Q: What does DFT-PBEsol give for monoclinic Al₄CaBaO₈ (space group Pm) (biaxial ε∥ = -0.75%, (100) plane)?
A: The threshold energy for strong absorption (10 per micrometer) is 5.317 eV, the reflectance (589 nm) is 9.982 %, the n(589 nm) is 1.924, the 589 nm extinction coefficient is 0.000, the n(193 nm) is 2.271 and the 193 nm extinction coefficient is 0.330.

Q: What does DFT-HSE06 give for rhombohedral VAuO₃ (space group R3̄)?
A: The threshold energy for strong absorption (10 per micrometer) is 2.526 eV, the reflectance (589 nm) is 24.82 %, the n(589 nm) is 2.981, the 589 nm extinction coefficient is 0.106, the n(193 nm) is 1.887 and the 193 nm extinction coefficient is 1.430.

Q: What does DFT-PBEsol give for monoclinic ordered Ga₀.₄Al₀.₆P (space group Cm) (under uniaxial strain of +1.5% in the [100] direction)?
A: The threshold energy for strong absorption (10 per micrometer) is 2.911 eV, the reflectance (589 nm) is 31.74 %, the n(589 nm) is 3.580, the 589 nm extinction coefficient is 0.013, the n(193 nm) is 1.189 and the 193 nm extinction coefficient is 2.736.

In the lab, PbSiO3 (monoclinic) shows a refractive index of 1.961 (at 589 nm, single value).
Task: estimate the SCAN result for orthorhombic PbSiO₃ (space group Pmmn).
Answer: threshold energy for strong absorption (10 per micrometer) 4.275 eV, reflectance (589 nm) 13.44 %, n(589 nm) 2.157, 589 nm extinction coefficient 0.000, n(193 nm) 2.207 and 193 nm extinction coefficient 0.985

Task: estimate the HSEsol result for trigonal Zr₂HfS₄Se₂ (space group P3̄m1).
Answer: threshold energy for strong absorption (10 per micrometer) 2.117 eV, reflectance (589 nm) 37.07 %, n(589 nm) 4.064, 589 nm extinction coefficient 0.432, n(193 nm) 2.469 and 193 nm extinction coefficient 1.845

When unstrained HgS (F-43m) is measured, the refractive index is 3.37 (at 589 nm, cation coordination 4, mean if anisotropic).
Task: estimate the HLE16 result for β-HgS (space group F4̄3m) (under uniaxial strain of +1.2% in the [110] direction).
Answer: threshold energy for strong absorption (10 per micrometer) 2.033 eV, reflectance (589 nm) 22.79 %, n(589 nm) 2.722, 589 nm extinction coefficient 0.499, n(193 nm) 1.512 and 193 nm extinction coefficient 0.039

Q: What does MS-B86bl give for Ir4Bi4TeS3 (space group R3)?
A: The threshold energy for strong absorption (10 per micrometer) is 1.246 eV, the reflectance (589 nm) is 53.27 %, the n(589 nm) is 4.757, the 589 nm extinction coefficient is 2.753, the n(193 nm) is 1.587 and the 193 nm extinction coefficient is 2.451.

Task: estimate the M06-SX result for rhombohedral NiBaCl₆ (space group R3̄m) (P = 4 GPa).
Answer: threshold energy for strong absorption (10 per micrometer) 1.974 eV, reflectance (589 nm) 35.73 %, n(589 nm) 3.686, 589 nm extinction coefficient 0.991, n(193 nm) 1.290 and 193 nm extinction coefficient 0.309

Q: What does DFT-r2SCAN give for monoclinic BiScNa₂Se₂S₂ (space group P2/m) (biaxial ε∥ = +1.5%, (001) plane)?
A: The threshold energy for strong absorption (10 per micrometer) is 2.632 eV, the reflectance (589 nm) is 27.79 %, the n(589 nm) is 3.230, the 589 nm extinction coefficient is 0.001, the n(193 nm) is 0.803 and the 193 nm extinction coefficient is 1.500.

Task: estimate the DFT-PBEsol result for ZrSeTe (space group I212121) (-0.5% uniaxial strain along [010]).
Answer: threshold energy for strong absorption (10 per micrometer) 1.555 eV, reflectance (589 nm) 37.92 %, n(589 nm) 3.747, 589 nm extinction coefficient 1.268, n(193 nm) 1.482 and 193 nm extinction coefficient 1.251

Task: estimate the WC result for MgZn5S6 (space group C222) (-3% uniaxial strain along [001]).
Answer: threshold energy for strong absorption (10 per micrometer) 3.599 eV, reflectance (589 nm) 21.45 %, n(589 nm) 2.725, 589 nm extinction coefficient 0.011, n(193 nm) 2.195 and 193 nm extinction coefficient 2.117

Q: What does DFT-PBEsol give for tetragonal MgC₂ (space group P4₂/mnm) (biaxial ε∥ = +0.8%, (001) plane)?
A: The threshold energy for strong absorption (10 per micrometer) is 4.472 eV, the reflectance (589 nm) is 15.67 %, the n(589 nm) is 2.311, the 589 nm extinction coefficient is 0.000, the n(193 nm) is 1.710 and the 193 nm extinction coefficient is 1.967.

Q: What does rVV10 give for rhombohedral CSe₂ (space group R3̄c) (P = 1 GPa)?
A: The threshold energy for strong absorption (10 per micrometer) is 2.029 eV, the reflectance (589 nm) is 40.20 %, the n(589 nm) is 4.322, the 589 nm extinction coefficient is 0.764, the n(193 nm) is 1.625 and the 193 nm extinction coefficient is 0.445.

Task: estimate the LAK result for monoclinic Ga₅In₃P₇Sb (space group Pm).
Answer: threshold energy for strong absorption (10 per micrometer) 2.679 eV, reflectance (589 nm) 30.10 %, n(589 nm) 3.425, 589 nm extinction coefficient 0.134, n(193 nm) 1.468 and 193 nm extinction coefficient 2.616

Q: What does DFT-PBEsol give for AgAlO2 (space group P63/mmc) (+2.4% biaxial strain in the (11-20) plane)?
A: The threshold energy for strong absorption (10 per micrometer) is 2.872 eV, the reflectance (589 nm) is 22.12 %, the n(589 nm) is 2.776, the 589 nm extinction coefficient is 0.000, the n(193 nm) is 0.965 and the 193 nm extinction coefficient is 0.697.

Q: What does DFT-r2SCAN give for rhombohedral Ga₂MgSiO₆ (space group R3)?
A: The threshold energy for strong absorption (10 per micrometer) is 5.665 eV, the reflectance (589 nm) is 9.085 %, the n(589 nm) is 1.863, the 589 nm extinction coefficient is 0.000, the n(193 nm) is 2.144 and the 193 nm extinction coefficient is 0.247.